DFT results

Q: What does rev-vdW-DF2 give for the reaction RuCp2* + H* → Ru(Cp)* + CpH* on Ru(0001) (remark: this method puts whole depositions too far uphill)?
A: The ΔE_rxn (species adsorbed separately) is -1.63 eV.

Task: estimate the r²SCAN+rVV10//rev-vdW-DF2 result for the reaction MoBr2* + H* → MoBr* + HBr* on Mo(321) (remark: this method puts whole depositions too far uphill).
Answer: ΔE_rxn (species adsorbed separately) 2.64 eV